DFT results

crystal  space group  system  method  remark  result
CCHCHCHCCHCHC* → CHCHCHC* + CCHCHC* on Rh(111)  -  -  RPBE//rev-vdW-DF2  -  activation barrier from the adsorbed reactant 1.23 eV
cubic In2O3  -  carbon at the indium position, In site with C2 symmetry, charge state +1, C relaxed off-site, resembling a vacancy-interstitial pair  DFT-PBEsol  -  distance from C to O (the nearest O among the neighbors of C and of its starting site) 1.28 Å; distance from C to O (the 2nd nearest O among the neighbors of C and of its starting site) 1.31 Å; distance from C to O (the 3rd nearest O among the neighbors of C and of its starting site) 1.32 Å; distance from C to O (the 4th to 5th nearest O among the neighbors of C and of its starting site) 3.12 Å; distance from C to O (the 6th nearest O among the neighbors of C and of its starting site) 3.40 Å
hcp Ru(0001) / 4 atomic planes of fcc Rh(111) / hcp Ru(0001) junction  -  stacking listed from the bottom, up to 0.4% strain, close-packed rows aligned  DFT-r2SCAN  an idealized interface  interlayer spacing (between the Rh and the upper Ru) 2.16 Å; shortest Rh-Ru distance (between the Rh and the upper Ru) 2.66 Å
polar orthorhombic (Pca21) ZrO2 with Be on 9.38% of the cation sites and compensating vacancies on 4.69% of the O sites  -  stress-free, one quasi-random Zr29Be3O61 cell, single domain, axis 1 the long one and 3 along the polarization as counted from fluorite  DFT-r2SCAN  not checked against measurements; a more distorted form of the stress-free polar phase is lower  piezoelectric constant e33 0.01 C/m²; piezoelectric constant e31 -0.33 C/m²; piezoelectric constant e32 -0.46 C/m²; piezoelectric constant e15 0.05 C/m²; piezoelectric constant e24 0.59 C/m²
diamond cubic Si  Fd-3m  Te on Si's site, charge +1, spin 1/2, about Td symmetry, nucleus: Si with 4 Si at 2.35 to 2.36 Å, 3.87 Å from the atom with the most spin, mean of 12 alike  PBEsol on HSE06 geometries  probably depends on the cell's size; sensitive to the k-mesh; the isotropic part lacks core polarization  isotropic ²⁹Si hyperfine coupling a -1.40 MHz; axial ²⁹Si hyperfine coupling b (A∥ = a + 2b) -0.52 MHz
vapor-phase MoO2Cl(NH2) splitting into neutral MoO2Cl and NH2 fragments  -  -  r2SCAN-D4//ωB97X-D3(BJ)  not checked against measurements  bond dissociation energy at 0 K 3.92 eV
Ti(0001) with one Ti atom 2.2 Å below the surface replaced by Pt  -  -  rev-vdW-DF2  this method missed its lab check on pure metals; magnetic, but relaxed without spin  substitution energy (Pt taken from solid Pt, Ti returned to solid Ti) -1.56 eV; segregation energy (from the like site 4.5 Å deep, negative if this site is favored) 0.31 eV
the gas-phase protolysis MoH2Cp2 + CH3OH → MoH2(CH3O)Cp + CpH  -  -  PBE0-D3(BJ)//ωB97X-D3(BJ)  the same calculation in ωB97M-V missed its lab check on transition metals' reaction enthalpies  reaction enthalpy at 298 K 149.0 kJ/mol
α-cristobalite SiO2(101) terminated by 4.9 non-geminal single silanol groups per nm²  -  reaction O-SiMe3* + H2O2 → O-SiMe2(OMe)* + H2O (oxidant's insertion; following O-H* + SiMe3(NMe2) → O-SiMe3* + HNMe2; the grafted Si is bonded to one O of the surface), cell cross-section 1.63 nm² parallel to the surface  RPBE//r2SCAN+rVV10  not checked against measurements  adsorption energy before reaction (negative if bound) -0.30 eV; reaction energy (from the separated reactants to the separated products) -3.14 eV; reaction energy (from the separated reactants to the separated products, at the best site found) -3.37 eV; reaction energy (from the separated reactants to the adsorbed products, before desorption) -3.50 eV; desorption energy of the gaseous product 0.35 eV
CuI in its bulk form  F-43m  etch reaction CuI(s) + HNMe2(g) → Cu(NMe2)(g) + HI(g)  HSE06-D3(BJ)//r2SCAN+rVV10  only r2SCAN+rVV10 has a lab check's verdict  overall reaction energy per atom removed 4.92 eV
single Cl atom on freestanding graphene with one C monovacancy  -  atom at the site where it lands  r2SCAN+rVV10  -  harmonic wavenumber of the guest with the sheet held still (highest mode) 407 cm-1; harmonic wavenumber of the guest with the sheet held still (2nd highest mode) 180 cm-1; harmonic wavenumber of the guest with the sheet held still (3rd highest mode) 152 cm-1
polar orthorhombic HfO2 (S.G. 29, Pca21), 3.12% O site vacancies, uncompensated  -  (111) film at -2% biaxial strain, Hf32O62 cell, uniform polarization reversal with the polar and spacer layers swapping roles  HSE06 on r2SCAN+rVV10 geometries  not checked against measurements  switching barrier 54.2 meV per formula unit
an O vacancy with added H near the interface of amorphous Al2O3 on amorphous InGaZnO4  -  0.7 Å into the amorphous InGaZnO4 from interface 2  HISS  one site in one model; a lower structure may be missing; not checked against measurements  binding energy (positive if bound) relative to a free H atom (Fermi level at the CBM of amorphous InGaZnO4) 3.01 eV
3R-MoS2  -  sodium at the molybdenum position  r2SCAN+rVV10  -  Bader charge of the Na atom (defect charge 0) 0.81 e; Bader charge of the Na atom (defect charge -2) 0.81 e; Bader charge of the Na atom (defect charge -3) 0.81 e
the gas-phase ion-pair formation e⁻ + Rh(EtCp)(C2H4)2 → Rh(EtCp)(C2H4)⁻ + C2H4⁺ + e⁻  -  -  r2SCAN-D4//ωB97X-D3(BJ)  not checked against measurements  thermochemical threshold energy at 0 K 10.95 eV
amorphous InGaZnO_x (In/Ga/Zn molar ratio 1/3/6)  -  O atom (bonded to 1 In, 1 Ga and 2 Zn at 1.88 to 2.25 Å), defect-free, melt-quenched sample 3  DFT-r2SCAN  such values missed their lab check; a learned potential made the glass  quadrupole coupling C_Q of ¹⁷O -2.86 MHz; field-gradient asymmetry η 0.82
amorphous Si3N4 with 4.3 NH2 and 4.3 NH per nm²  -  reaction [C2H3O2]* + Mo(MeCp)(CO)2(NO) → [C2H3O2]Mo(MeCp)(CO)(NO)* + CO (Mo(MeCp)(CO)2(NO) = dicarbonyl(methylcyclopentadienyl)(nitrosyl)molybdenum) at a full inhibitor layer of acetic acid (bound by AcOH + NH2* → C2H3O2* + NH3; 4.3 per nm²), less one molecule per cell,, 1.16 nm² cell, gas at 10 Pa  transition-state theory on HSE06-D3(BJ)//r2SCAN+rVV10  not checked against measurements; its edge-sharing tetrahedra may be unusually reactive; one patch of a glass that a learned potential made; the slab has a lower form; with estimated vibrations  Arrhenius activation energy of the reaction from the adsorbed state (250 °C) 1.77 eV; log10 of the rate constant of the reaction from the adsorbed state in s⁻¹ (250 °C) -4.0; log10 of the reverse rate constant in s⁻¹ (250 °C) 6.9; Arrhenius activation energy of desorption of the gaseous product (250 °C) 0.20 eV; log10 of the rate constant of desorption of the gaseous product in s⁻¹ (250 °C) 11.9; log10 of the reaction probability per collision (250 °C) -14.4
clean Mo(110) surface  -  reaction AlMe2(OiPr) → AlMe(OiPr)* + Me* (AlMe2(OiPr) = isopropoxodimethylaluminium), cell footprint 1.12 nm²  optB88-vdW//r2SCAN+rVV10  r2SCAN+rVV10 missed its lab check on barriers; a higher saddle may lie on the way  transition-state energy (relative to the separated reactants) -2.57 eV; largest barrier from a minimum on the path itself 0.07 eV
an adlayer of CH on Pt(111)  -  1.29 nm² cell  r2SCAN+rVV10//rev-vdW-DF2  -  mean formation energy per adsorbate (0.8 per nm², against CH4(g) and H2(g)) 0.53 eV; mean formation energy per adsorbate (2.3 per nm², against CH4(g) and H2(g)) 0.60 eV; mean formation energy per adsorbate (4.7 per nm², against CH4(g) and H2(g)) 0.79 eV; mean formation energy per adsorbate (7.0 per nm², against CH4(g) and H2(g)) 1.03 eV; mean formation energy per adsorbate (14.8 per nm², against CH4(g) and H2(g)) 1.62 eV
first intermediate in the aqueous cleavage of the Si-N bond of Si(NH2)3-NH2 (a cluster model of silicon nitride) by water (helped by acetic acid)  -  3 further explicit waters, etchant at 1 mol/L, associative path; at this point: adduct  B3LYP-D4/C-PCM  -  Si-N distance (bond to the leaving group) 1.996 Å; Si-O distance (new bond) 1.859 Å; angle between the new bond and the bond to the leaving group 179 degrees
ZrSiO4  I41/amd  Nb on Si's site, with the pure elements as reservoirs  rev-vdW-DF2 with HSE06 band edges  not converged with the cell's size; not checked against measurements  formation energy with Fermi level in mid gap 2.08 eV; most stable charge with Fermi level in mid gap 1 e
La,Ce-codoped t-HfO2 (P42/nmc) with 6.25% La and 3.12% Ce on the cation sublattice and 1.56% of O sites vacant for charge compensation  -  fully relaxed, single Hf29La2CeO63 SQS  HSE06 on r2SCAN+rVV10 geometries  not checked against measurements; the tetragonal cell is distorted, and is tetragonal only on average  computed band gap (counting any defect levels) 3.38 eV
gas-phase reaction Si(NEt2)(OMe)3 → Si(NHEt)(OMe)3 + C2H4  -  -  CCSD(T)//PBE0-D3(BJ)  not checked against measurements  reaction enthalpy at 298 K 70.8 kJ/mol
low-density amorphous structure of InGaZnO4 at 5.24 grams per cubic centimetre  -  Zn atom (bonded to 3 O; to 4 O without the defect; 2.28 Å from the defect) at an O vacancy (charge +2; the missing O was bonded to 2 Ga and 1 Zn; nearest metals Ga at 2.2 Å, Zn at 2.3 Å, Ga at 2.6 Å, Zn at 3.0 Å and Ga at 3.3 Å)  HSE06 on r2SCAN geometries  such values missed their lab check; a learned potential made the glass; the structure isn't a minimum in HSE06; includes a lasting rearrangement of the glass  quadrupole coupling C_Q of ⁶⁷Zn 45.1 MHz